First-principles data

amorphous Ta2O5 with 4.7 OH per nm², carrying the product of Mo(cht)(CO)3 → Mo(cht)(CO)2* + CO, reaction Mo(cht)(CO)2* + H2 → Mo(cht)(CO)(H2)* + CO, 1.27 nm² cell, gas at 10 Pa
functional: transition-state theory on r2SCAN+rVV10
remark: not checked against measurements; one patch of a glass that a learned potential made; the ligand could probably leave far faster unaided; the slab has a lower form; with estimated vibrations
log10 of the net rate per site in s⁻¹, ignoring competing reactions (150 °C): -15.6
log10 of the net rate per site in s⁻¹, ignoring competing reactions (250 °C): -11.4
log10 of the net rate per site in s⁻¹, ignoring competing reactions (350 °C): -8.6
log10 of the net rate per site in s⁻¹, ignoring competing reactions (450 °C): -6.5

bare Cu(111) surface, reaction AlHMe2 → AlMe2* + H* (AlHMe2 = hydridodimethylaluminium) at a full inhibitor layer of aniline (bound by aniline → C6H6N* + ½ H2; 5.4 per nm²), 1.48 nm² cell, gas at 10 Pa
functional: transition-state theory on optB88-vdW//r2SCAN+rVV10
remark: not checked against measurements; a lower path may exist; an inhibitor lifts off the surface, over an unknown barrier; from a constrained structure, not a true saddle; includes a rearrangement of the surface; the inhibitors move aside, over an unknown barrier; the top may be a constrained point on the way into the layer; with estimated vibrations
Arrhenius activation energy of the reaction from the adsorbed state (250 °C): 0.55 eV
log10 of the rate constant of the reaction from the adsorbed state in s⁻¹ (250 °C): 7.7
log10 of the reaction probability per collision (250 °C): -4.7

bare TiN(100) surface, reaction [C4H7O]* + HfCl4 → Cl* + [C4H7O]HfCl3* at a full inhibitor layer of butanal (bound by butanal → C4H7O* + ½ H2; 5.6 per nm²), less one molecule per cell,, 1.78 nm² cell, gas at 10 Pa
functional: transition-state theory on rev-vdW-DF2//r2SCAN+rVV10
remark: not checked against measurements; from a constrained structure, not a true saddle; in the adsorbed product the ligand only bridges to the surface; the rate leaves out the wait in a deeper state, so may be far too fast; the top may be a constrained point on the way into the layer; the top of the way in, as none of the reaction's own was located; with estimated vibrations
log10 of the reverse rate constant in s⁻¹ (250 °C): -2.5

W(110)-(2×1)-O (0.5 ML, threefold hollow sites), reaction Ru(EtCp)2 → C14H17Ru* + H* (by C-H scission, on the surface's metal atoms; Ru(EtCp)2 = bis(ethylcyclopentadienyl)ruthenium) at a full inhibitor layer of butanethiol (bound by BuSH → C4H9S* + ½ H2; 5.3 per nm²), 1.70 nm² cell
functional: rev-vdW-DF2//r2SCAN+rVV10
remark: not checked against measurements; from a constrained structure, not a true saddle
transition-state energy (relative to the separated reactants): 6.37 eV
activation barrier (from the adsorbed state): 6.90 eV
shift of the transition-state energy by the inhibitor (inhibited less uninhibited surface, each at its best site): 6.62 eV

OH-terminated amorphous HfO2 (6.7 OH nm⁻²), reaction [C4H9S]* + HfCp(OMe)3 → OMe* + [C4H9S]Hf(C5H5)(OMe)2 (HfCp(OMe)3 = (cyclopentadienyl)trimethoxohafnium) at a full inhibitor layer of butanethiol (bound by BuSH + OH* → C4H9S* + H2O; 3.3 per nm²), less one molecule per cell,, 1.19 nm² cell
functional: ωB97M-V//r2SCAN+rVV10
remark: not checked against measurements; one patch of a glass that a learned potential made
reaction energy (from the separated reactants to the separated products): 1.37 eV

methylated a-SiO2 (SiOCH model) with 2.8 Si-CH3 and 1.4 OH per nm², tricarbonyl(trimethylenemethane)ruthenium adsorbed on a full inhibitor layer of (tert-butyl)(dimethylamino)dimethylsilane (bound by SiMe2(tBu)(NMe2) + H* → SiC6H15* + C2H7N; 0.7 per nm²), 1.45 nm² cell
functional: r2SCAN+rVV10
remark: not checked against measurements; one patch of a glass that a learned potential made; the slab may have a lower form
molecular adsorption energy (negative if bound): -0.58 eV

amorphous MoO3 with 4.1 OH per nm² (a model of molybdenum's native oxide), carrying the product of Ru(chd)(CO)3 → Ru(chd)(CO)2* + CO, reaction Ru(chd)(CO)2* + H2 → Ru(chd)(CO)(H2)* + CO, 1.46 nm² cell, gas at 10 Pa
functional: transition-state theory on r2SCAN+rVV10
remark: not checked against measurements; an approximate top, which may be no true saddle; one patch of a glass that a learned potential made; the precursor's own reaction is doubtful; with estimated vibrations
log10 of the net rate per site in s⁻¹, ignoring competing reactions (150 °C): -14.2
log10 of the net rate per site in s⁻¹, ignoring competing reactions (250 °C): -11.0
log10 of the net rate per site in s⁻¹, ignoring competing reactions (350 °C): -8.8
log10 of the net rate per site in s⁻¹, ignoring competing reactions (450 °C): -7.2

bare Ru(0001) surface, reaction TaCl5 → TaCl4* + Cl* at a full inhibitor layer of (dimethylamino)trimethylsilane (bound by SiMe3(NMe2) → SiC5H14N* + ½ H2; 1.9 per nm²), less one molecule per cell,, 1.57 nm² cell, gas at 10 Pa
functional: transition-state theory on optB88-vdW//r2SCAN+rVV10
remark: not checked against measurements; an unconfirmed saddle; the product can fall back, so it assumes a further step that takes 1 s; with estimated vibrations
log10 of the net rate per site in s⁻¹, ignoring competing reactions (250 °C): 1.2
log10 of the net rate per site in s⁻¹, ignoring competing reactions (400 °C): 1.1
log10 of the net rate per site in s⁻¹, ignoring competing reactions (550 °C): 1.0

Si0.5Ge0.5(100) with OH on each dimer's Si and H on its Ge, on alternate sides of the row, reaction O-[C3H9Si]* + Ru(EtCp)2 → O-Ru(EtCp)* + [C3H9Si]EtCp (Ru(EtCp)2 = bis(ethylcyclopentadienyl)ruthenium) at a full inhibitor layer of (dimethylamino)trimethylsilane (bound by SiMe3(NMe2) + H* → SiC3H9* + C2H7N; 3.3 per nm²), 1.22 nm² cell, gas at 10 Pa
functional: transition-state theory on r2SCAN+rVV10
remark: not checked against measurements; from a constrained structure, not a true saddle; one random arrangement of the alloy; the final products' energy is unknown; with estimated vibrations
log10 of the net rate per site in s⁻¹, ignoring competing reactions (150 °C): -75.5
log10 of the net rate per site in s⁻¹, ignoring competing reactions (250 °C): -61.2
log10 of the net rate per site in s⁻¹, ignoring competing reactions (350 °C): -51.5

β-Si3N4(0001) with 6.0 Si-H and 6.0 NH per nm², reaction Si-H* + Ru(EtCp)2 → Si-Ru(EtCp)* + EtCpH (Ru(EtCp)2 = bis(ethylcyclopentadienyl)ruthenium), 1.50 nm² cell, gas at 10 Pa
functional: transition-state theory on ωB97M-V//r2SCAN+rVV10
remark: r2SCAN+rVV10 missed its lab check on sticking probabilities
Arrhenius activation energy of the reaction from the adsorbed state (250 °C): 3.13 eV
log10 of the rate constant of the reaction from the adsorbed state in s⁻¹ (250 °C): -17.6
log10 of the reverse rate constant in s⁻¹ (250 °C): 6.1
log10 of the reaction probability per collision (250 °C): -27.4

H/Ge(100)-(2×1) at one H per dimer atom, reaction Ge-H* + Hf(NMe2)4 → Ge-Hf(NMe2)3* + HNMe2 (Hf(NMe2)4 = tetrakis(dimethylamido)hafnium), 1.28 nm² cell
functional: r2SCAN+rVV10
remark: this method missed its lab check on barriers
activation barrier (from the adsorbed state): 0.28 eV
transition-state energy (relative to the separated reactants): -0.42 eV

hydrogen-terminated silicon (110) surface with one H atom on each topmost Si, reaction Si-H* + MoCl5 → Si-Cl* + MoHCl4, 1.25 nm² cell
functional: rev-vdW-DF2//r2SCAN+rVV10
remark: r2SCAN+rVV10 missed its lab check on barriers
activation barrier (from the adsorbed state): 0.88 eV
transition-state energy (relative to the separated reactants): 0.40 eV

OH-terminated amorphous Al2O3 (7.2 OH nm⁻²), reaction O-H* + MoO2(acac)2 → O-MoO2(acac)* + Hacac (MoO2(acac)2 = bis(acetylacetonato)dioxomolybdenum) at a full inhibitor layer of (dimethylamino)trimethylsilane (bound by SiMe3(NMe2) + H* → SiC3H9* + C2H7N; 2.7 per nm²), less one molecule per cell,, 1.11 nm² cell
functional: rev-vdW-DF2//r2SCAN+rVV10
remark: not checked against measurements; one patch of a glass that a learned potential made; the slab has a lower form
transition-state energy (relative to the separated reactants): -0.40 eV
reaction energy (from the separated reactants to the adsorbed products): -1.48 eV
reaction energy (from the separated reactants to the separated products): -0.74 eV

Co native oxide surface model: wurtzite CoO(0001), 5.7 OH/nm², all bridging, reaction MoCl5 → MoCl4* + Cl* at a full inhibitor layer of butylphosphonic acid (bound by BuPO3H2 → PC4H10O3* + H*; 2.8 per nm²), less one molecule per cell,, 1.40 nm² cell, gas at 10 Pa
functional: transition-state theory on r2SCAN+rVV10
remark: not checked against measurements; a surface atom is drawn up, over an unknown barrier; from a constrained structure, not a true saddle; in the adsorbed product the ligand only bridges to the surface; its electronic state is in doubt; the product can fall back, so it assumes a further step that takes 1 s; with estimated vibrations
log10 of the net rate per site in s⁻¹, ignoring competing reactions (250 °C): 2.7
log10 of the net rate per site in s⁻¹, ignoring competing reactions (400 °C): 2.2
log10 of the net rate per site in s⁻¹, ignoring competing reactions (550 °C): 1.8

bare Mo(110) surface, reaction Ta(NtBu)(NMe2)3 → Ta(NtBu)(NMe2)2* + NMe2* (Ta(NtBu)(NMe2)3 = (tert-butylimido)tris(dimethylamido)tantalum) at a full inhibitor layer of butanethiol (bound by BuSH → C4H9S* + ½ H2; 5.9 per nm²), less one molecule per cell,, 1.54 nm² cell, gas at 10 Pa
functional: transition-state theory on rev-vdW-DF2//r2SCAN+rVV10
remark: not checked against measurements; from a constrained structure, not a true saddle; its electronic state is in doubt; the final products' energy is unknown; the inhibitors move aside, over an unknown barrier; with estimated vibrations
log10 of the net rate per site in s⁻¹, ignoring competing reactions (150 °C): -72.7
log10 of the net rate per site in s⁻¹, ignoring competing reactions (250 °C): -60.0
log10 of the net rate per site in s⁻¹, ignoring competing reactions (350 °C): -51.4

Cu2O(100) with 5.6 bridging OH per nm² (a model of copper's native oxide), carrying the product of Mo(C6H6)2 → C12H11Mo* + H* (by C-H scission), reaction Mo(C6H6)(C6H5)* + H2 → Mo(C6H5)(H2)* + C6H6 (with the co-reactant's H-H bond parted), 1.43 nm² cell, gas at 10 Pa
functional: transition-state theory on rev-vdW-DF2//r2SCAN+rVV10
remark: not checked against measurements; a higher saddle may lie on the way; a lower path may exist; an approximate top, which may be no true saddle; an unconfirmed saddle; the precursor's own reaction is doubtful; with estimated vibrations
log10 of the net rate per site in s⁻¹, ignoring competing reactions (150 °C): -12.9
log10 of the net rate per site in s⁻¹, ignoring competing reactions (250 °C): -9.7
log10 of the net rate per site in s⁻¹, ignoring competing reactions (350 °C): -7.5
log10 of the net rate per site in s⁻¹, ignoring competing reactions (450 °C): -5.9